DFT results

Be2Cd2HgTe5(11-20) surface (R3m), slab thickness = 8.6 Å / LDA / conduction band minimum below the vacuum level: 4.0 eV
TiTaMo2(0 1 0) surface (Imm2), slab thickness = 6.7 Å / PBEsol / workfunction: 4.7 eV
GaAlO3 (Cc), N substituting for O (next to 1 Al and 2 Ga), 1 in 24 / HSE06@PBE / theoretical HOMO-LUMO energy gap ΔEHL: 3.085 eV / net magnetic moment of the simulation cell (spin only): 1 μB / maximum site-projected spin moment: 0.290 μB
InGa3Al2N6 (P3m1), In_Ga⁰ (site 2 of 3), pure-element reservoirs, 36-atom supercell / PET-MAD-S 1.6+D3(BJ) (machine-learned potential) / formation energy: 1.4 eV